Computed values

| crystal | symmetry | theory | result |
|---|---|---|---|
| ZrTe₃ | No. 11 | r2SCAN+rVV10 | fraction of incident solar radiation absorbed by a flat surface 57 %; Q_LSP (−ε′/ε″) at 1550 nm 0.05; R(1550 nm) 43 %; polarised reflectance contrast ΔR at 1550 nm 52 points |
| ThPtCd | No. 189 | r2SCAN, from the Fermi surface | average plasma frequency ω_p 3.94 eV |
| ScRh₆P₄ | No. 187 | DFT (LDA) | TD-DFT optical penetration depth δ_p at λ = 30.4 nm 12.0 nm; TD-DFT optical penetration depth δ_p at λ = 58.4 nm 7.3 nm; TDDFT reflectance at 30.4 nm 2.0 %; TDDFT reflectance at 58.4 nm 21.7 % |
| Pd₄Be₃Al | No. 123 | DFT-r2SCAN | ρ(300 K) 9.2 uOhm cm |
| CdAuSeCl | No. 12 | r2SCAN+rVV10 | ρ 7.26 g/cm3; ΔE vs. competing phases 138 meV atom⁻¹; E_coh 2.89 eV per atom |
| LiHf₂N₃ | No. 71 | DFT-PBE | minimum directional electron effective mass 0.23 m0; largest principal value of the conduction-band effective mass tensor 40.526 m0; electron density-of-states effective mass 0.977 m0; energy separation to the next conduction band at the CBM 1.09 eV; minimum eigenvalue of the hole effective-mass tensor 0.705 m0; effective hole mass m_h* along the direction of largest mass 1.055 m0 |
| Ra₂SrCl₆ | No. 71 | DFT-HSE06 | computed E_g (direct) 6.54 eV |
| C₂H | No. 166 | derived from a calculation of effective masses (r2SCAN on HSE06+D3's structure, without spin-orbit coupling) | r²SCAN mean in-plane hole mass 0.48 m0 |
| GaSeBr | P3m1 | r2SCAN+rVV10 | mean atomic volume 27.3 Å³/atom |
| CuBe3 | I4/mmm | DFT-r2SCAN | computed energy band gap 0.00 eV |
| Tl₂SbF₅ | No. 42 | vdW-DF-cx | net spin moment 0.00 μ_B/atom |
| In(H₂PO₂)₃ | No. 148 | DFT-r2SCAN | ε_elec from r2SCAN 2.68 |